amorphous InGaZnO$_4$ cooled from the melt at 3 K/ps, O atom (neighbours Ga at 1.94 Å (which has 5 O), Zn at 2.00 Å (4 O), Zn at 2.00 Å (4 O), Ga at 2.05 Å (4 O); 2.39 Å from the defect) at interstitial H (charge -1; as H on metal; nearest metals Ga at 1.7 Å, Zn at 1.9 Å, Ga at 2.4 Å, Ga at 2.6 Å and Ga at 3.2 Å) by HSE06 on r2SCAN geometries (remark: such values missed their lab check; a learned potential made the glass; usually not the lowest form at this charge) => quadrupole coupling C_Q of ¹⁷O 2.10 MHz, field-gradient asymmetry η 0.81